Task: estimate the r²SCAN result for AcFeO3 [Imma].
Answer: ΔHf -2.8 eV atom⁻¹